optB88-vdW//r²SCAN+rVV10 gives MoOCl4 adsorbed on a-HfO$_{2}$ with 6.7 F/nm² (1.19 nm² cell) (remark: not checked against measurements; one patch of a glass that a learned potential made; the slab has a lower form) a non-dissociative adsorption energy (negative if bound) of -1.55 eV.

transition-state theory on optB88-vdW//r²SCAN+rVV10 predicts that the reaction MoCl5 → MoCl4* + Cl* at a full inhibitor layer of phenol (bound by phenol → C6H5O* + ½ H2; 5.6 per nm²), less one molecule per cell, on bare TiN(100) (1.78 nm² cell, gas at 10 Pa) (remark: not checked against measurements; each molecule is taken to wait as the bound ion; from a constrained structure, not a true saddle; its electronic state is in doubt; the adsorbed precursor is ionized, so this holds only at about one per cell; the top may be a constrained point on the way into the layer; with estimated vibrations) has an Arrhenius activation energy E$_{a}$ with the adsorbed state as initial state, T = 400 °C of 2.12 eV and a log10 of the rate constant from the adsorbed state in s⁻¹ at 400 °C of -4.7.